1. rhombohedral InGaO₂ (R3m, no. 160), freestanding sheet, 2 layers thick: HSE06@PBE calculated smallest direct gap 1.542 eV